Computed values

We ran LDA+SOC on rhombohedral barium metatitanate (biaxially strained by +2% in the (0001) plane) and found that its calculated bandgap is 2.6 eV. As measured, unstrained BaTiO3 (tetragonal, P4mm) has a band gap of 3.2 eV (approximate). When CdCu2O3 (space group #156) is calculated with PBEsol, the cell volume per atom is 13 Å^3/atom. When Al5P3Sb2 (space group R3m) is calculated with r2SCAN, the CBM effective mass is 0.36 m₀. When NbVO5 (space group #8) is calculated with r2SCAN, the unit-cell edge length a is 12.28 Å, the unit cell dimension b is 3.703 Å, the lattice constant c is 4.038 Å, the D_calc is 4.050 g cm⁻³, the average nearest-neighbor distance ⟨dNN⟩ is 1.760 Å and the lattice angle β of the conventional cell is 90.77 °. When MgTiO3 (space group Cm) is calculated with r2SCAN, the direction-averaged hole mass mh (harmonic mean) is 1.651 m₀. We ran PBE0 on Pb7SnS4Se4 (space group Cmmm) (-1.5% biaxial strain in the (100) plane) and found that its calculated bandgap is 0.0 eV. We ran PET-OMAD-S (machine-learned potential) on SiSn (space group Pmma) and found that its cell volume per atom is 27 Å^3/atom. When La3AgSnS7 (space group #173) is calculated with PBE, the heat of formation is -1.5 eV per atom. When NaInO2 (sodium indate) (space group #166) ((0001) plane strained biaxially by +2.4%, remaining dimensions unchanged) is calculated with PBE (remark: without LO-TO splitting), the highest Γ-point phonon frequency is 437 1/cm. When HfV3O8 (space group #71) (at 3 GPa) is calculated with PBE, the unit-cell edge length a is 5.908 Å, the unit cell dimension b is 6.493 Å, the lattice constant c is 6.578 Å, the D_calc is 6.045 g cm⁻³, the average nearest-neighbor distance ⟨dNN⟩ is 1.939 Å and the mean V-site bond distance (CN = 6) is 1.939 Å. We ran MS2 on GaAlAs2 (space group #156) (at 1.5 GPa) and found that its calculated bandgap is 1.4 eV. We ran SevenNet-l3i5 (machine-learned potential) on Sc3GaN4 (space group #187) and found that its cell volume per atom is 13 Å^3/atom. We ran CHGNet 0.3.0 (machine-learned potential) on a sheet of GeS (+1% biaxial strain in its plane) and found that its lowest Γ-point phonon frequency excluding acoustic modes (imaginary reported as negative) is 39.19 1/cm. We ran MACE-MPA-0 (machine-learned potential) on AgInOS (space group #160) and found that its cell volume per atom is 17 Å^3/atom. We ran revPBE+D3(BJ) on Mg3ZnO4 (space group #123) and found that its cell volume per atom is 9 Å^3/atom. We ran r2SCAN+rVV10 on TaAl (space group #65) and found that its calculated bandgap is 0.0 eV. Experimentally, TaAl (phase not stated) has a band gap of 0 eV (metallic, no gap).